CrSeTa3Te7, atomically thin sheet by DFT-PBE (remark: doubtful: it includes the strain energy of another functional's geometry) -> alloy formation energy referenced to the corresponding Ta3CrSe8 and Ta3CrTe8 sheets 32.31 meV per atom